First-principles data

LaCoIr in Imma
functional: PBEsol+DMFT
largest lasting moment of a d shell in the paramagnet: 0.505 μB
largest instantaneous moment of a d shell: 1.550 μB
mass enhancement of the quasiparticles: 1.602

CoPd$_3$Ni in Cm, monoclinic
functional: PBEsol+DMFT
largest lasting moment of a d shell in the paramagnet: 1.872 μB
largest instantaneous moment of a d shell: 1.987 μB

RuPt in Pmma
functional: PBEsol+DMFT
largest lasting moment of a d shell in the paramagnet: 0.266 μB
largest instantaneous moment of a d shell: 1.619 μB
mass enhancement of the quasiparticles: 1.197

LaCoBi$_2$ in P4/nmm, tetragonal
functional: PBEsol+DMFT
largest lasting moment of a d shell in the paramagnet: 0.809 μB
largest instantaneous moment of a d shell: 1.554 μB
mass enhancement of the quasiparticles: 2.535

Sc$_2$FeAlC in P4/mmm, tetragonal, at 9 GPa
functional: PBEsol+DMFT
largest lasting moment of a d shell in the paramagnet: 0.327 μB
largest instantaneous moment of a d shell: 1.784 μB
mass enhancement of the quasiparticles: 1.300

La$_3$Ni$_2$C$_6$ in I4/mmm, tetragonal
functional: PBEsol+DMFT
largest lasting moment of a d shell in the paramagnet: 0.039 μB
largest instantaneous moment of a d shell: 0.917 μB
mass enhancement of the quasiparticles: 1.021

PtPd$_3$ in Cmmm, orthorhombic
functional: PBEsol+DMFT
largest lasting moment of a d shell in the paramagnet: 0.090 μB
largest instantaneous moment of a d shell: 0.735 μB
mass enhancement of the quasiparticles: 1.121

Ta$_6$FeP$_2$ in P$\bar{6}$2m, hexagonal, +1.12% shear strain between [1-100] and [11-20]
functional: PBEsol+DMFT
largest lasting moment of a d shell in the paramagnet: 0.172 μB
largest instantaneous moment of a d shell: 1.732 μB
mass enhancement of the quasiparticles: 1.060

PdTe$_2$ in P$\bar{3}$m1, trigonal
functional: PBEsol+DMFT
largest lasting moment of a d shell in the paramagnet: 0.032 μB
largest instantaneous moment of a d shell: 0.818 μB
mass enhancement of the quasiparticles: 1.018

MgFePdPt in Pmmm
functional: PBEsol+DMFT
largest lasting moment of a d shell in the paramagnet: 2.843 μB
largest instantaneous moment of a d shell: 2.955 μB

Fe$_5$CoPt$_6$ in Immm, orthorhombic
functional: PBEsol+DMFT
largest lasting moment of a d shell in the paramagnet: 2.723 μB
largest instantaneous moment of a d shell: 2.912 μB

Ca$_2$NiO$_3$Br in P4/nmm, tetragonal
functional: PBEsol+DMFT
largest lasting moment of a d shell in the paramagnet: 0.882 μB
largest instantaneous moment of a d shell: 1.400 μB
mass enhancement of the quasiparticles: 2.845

L12 Fe$_3$Ga in Pm$\bar{3}$m, cubic, +2% uniaxial strain along [110]
functional: PBEsol+DMFT
largest lasting moment of a d shell in the paramagnet: 1.954 μB
largest instantaneous moment of a d shell: 2.408 μB

FeCo$_3$Zn$_4$ in P4/mmm, tetragonal, -3% biaxial strain in the (001) plane
functional: PBEsol+DMFT
largest lasting moment of a d shell in the paramagnet: 2.010 μB
largest instantaneous moment of a d shell: 2.400 μB

Rb2AgRuF6 in Fm-3m
functional: PBEsol+DMFT
largest lasting moment of a d shell in the paramagnet: 0.966 μB
largest instantaneous moment of a d shell: 1.242 μB

Cs$_2$NaTiCl$_6$ in Fm$\bar{3}$m, cubic
functional: PBEsol+DMFT
largest lasting moment of a d shell in the paramagnet: 0.994 μB
largest instantaneous moment of a d shell: 1.377 μB

Ti$_3$GaC in Pm$\bar{3}$m, cubic
functional: PBEsol+DMFT
largest lasting moment of a d shell in the paramagnet: 0.133 μB
largest instantaneous moment of a d shell: 1.598 μB
mass enhancement of the quasiparticles: 1.201

ScTi$_4$In$_5$ in P4/mmm, tetragonal
functional: PBEsol+DMFT
largest lasting moment of a d shell in the paramagnet: 0.410 μB
largest instantaneous moment of a d shell: 1.686 μB
mass enhancement of the quasiparticles: 1.312

VPtGa in Cmcm, orthorhombic, -1.5% uniaxial strain along [010]
functional: PBEsol+DMFT
largest lasting moment of a d shell in the paramagnet: 1.162 μB
largest instantaneous moment of a d shell: 2.203 μB
mass enhancement of the quasiparticles: 2.014

CoNiAl$_2$ in Fm$\bar{3}$m, cubic, on the lattice of NiAgAl2
functional: PBEsol+DMFT
largest lasting moment of a d shell in the paramagnet: 0.556 μB
largest instantaneous moment of a d shell: 1.437 μB
mass enhancement of the quasiparticles: 1.858

MnFeNi$_4$Ga$_2$ in P4/mmm, tetragonal, +2% uniaxial strain along [001]
functional: PBEsol+DMFT
largest lasting moment of a d shell in the paramagnet: 3.495 μB
largest instantaneous moment of a d shell: 3.655 μB

Mn$_2$FePd$_6$ in Fmmm, orthorhombic, +4.5% shear strain between [100] and [010]
functional: PBEsol+DMFT
remark: not the ground state
largest lasting moment of a d shell in the paramagnet: 3.946 μB
largest instantaneous moment of a d shell: 4.042 μB

LiNiI$_4$ in P2/m, monoclinic
functional: PBEsol+DMFT
largest lasting moment of a d shell in the paramagnet: 0.489 μB
largest instantaneous moment of a d shell: 1.082 μB
mass enhancement of the quasiparticles: 1.712

InVF$_6$ in Fm$\bar{3}$m, cubic
functional: PBEsol+DMFT
largest lasting moment of a d shell in the paramagnet: 1.966 μB
largest instantaneous moment of a d shell: 2.078 μB

Y$_2$FeAu in P4/mmm, tetragonal, +1.5% biaxial strain in the (001) plane, other dimensions held
functional: PBEsol+DMFT
largest lasting moment of a d shell in the paramagnet: 1.117 μB
largest instantaneous moment of a d shell: 2.014 μB
mass enhancement of the quasiparticles: 1.942

Fe3Pt12Al in P4/mmm, +1.5% biaxial strain in the (001) plane
functional: PBEsol+DMFT
largest lasting moment of a d shell in the paramagnet: 2.885 μB
largest instantaneous moment of a d shell: 3.025 μB

B11 TiAu in P4/nmm
functional: PBEsol+DMFT
largest lasting moment of a d shell in the paramagnet: 0.122 μB
largest instantaneous moment of a d shell: 1.659 μB
mass enhancement of the quasiparticles: 1.155

Ti$_4$Ru$_2$Fe$_4$Ir$_2$Zn$_3$Ga in Fmm2, orthorhombic
functional: PBEsol+DMFT
largest lasting moment of a d shell in the paramagnet: 1.286 μB
largest instantaneous moment of a d shell: 2.078 μB
mass enhancement of the quasiparticles: 1.939

Ag$_2$Fe$_2$TiSe$_6$ in P$\bar{3}$1m, trigonal
functional: PBEsol+DMFT
largest lasting moment of a d shell in the paramagnet: 0.770 μB
largest instantaneous moment of a d shell: 1.730 μB
mass enhancement of the quasiparticles: 1.857

La$_5$Nb$_2$O$_{12}$ in C2/m, monoclinic, +1.5% uniaxial strain along [100]
functional: PBEsol+DMFT
largest lasting moment of a d shell in the paramagnet: 0.199 μB
largest instantaneous moment of a d shell: 1.413 μB
mass enhancement of the quasiparticles: 1.317

Sr$_3$LaRuZnO$_8$ in Amm2, orthorhombic, +0.8% biaxial strain in the (100) plane
functional: PBEsol+DMFT
largest lasting moment of a d shell in the paramagnet: 2.345 μB
largest instantaneous moment of a d shell: 2.665 μB

Hf$_2$MnPt$_9$ in P4/mmm, tetragonal
functional: PBEsol+DMFT
largest lasting moment of a d shell in the paramagnet: 4.190 μB
largest instantaneous moment of a d shell: 4.264 μB